Ge3 Pb1 Si2 Sn4 (R3m)
functional: HSE
calculated band gap: 0.0 eV

ordered Ge<sub>0.25</sub>Sn<sub>0.75</sub>O<sub>2</sub> (Pmmm)
functional: HSE
calculated band gap: 2.7 eV

Al6 Si5 (R-3c), biaxial ε<sub>∥</sub> = -1.6%, (0001) plane
functional: HSE
calculated band gap: 0.8 eV

Al1 I3 Na2 (Immm)
functional: r2SCAN+SOC
calculated band gap: 2.0 eV